First-principles data

- Au4KSn2 in I4/mcm, No. 140, sodium incorporated on the potassium sublattice, sublattice concentration 1/4: PET-OMAD-S (machine-learned potential) substitution energy 0.2 eV
- AuLa in Cmcm, No. 63, zirconium incorporated on the lanthanum sublattice, sublattice concentration 1/12: vdW-DF-C09 (remark: doubtful: it includes the strain energy of another functional's geometry) substitution energy 1.1 eV
- TiSn3S7Se in Cm, Al substituting for Sn (next to 6 S), 1 in 6: DFT (PBEsol) substitution energy -0.9 eV
- MoS4Ti in P-6m2, No. 187, rhenium incorporated on the molybdenum sublattice, sublattice concentration 1/4: rev-vdW-DF2 substitution energy 1.4 eV